monoclinic zirconia, Si replacing Zr, charge +1, spin 1/2, about C1 symmetry, nucleus: Zr with 7 O at 2.04 to 2.30 Å, 3.51 Å from the atom with the most spin by HSE06 hybrid DFT (remark: the isotropic part is numerically unsure by about 3 MHz; the isotropic part lacks core polarization) -> zirconium-91 principal hyperfine coupling (smallest in magnitude) 2.23 MHz, intermediate-magnitude principal value of the ⁹¹Zr hyperfine tensor 3.06 MHz, largest-magnitude principal value of the ⁹¹Zr hyperfine tensor 3.34 MHz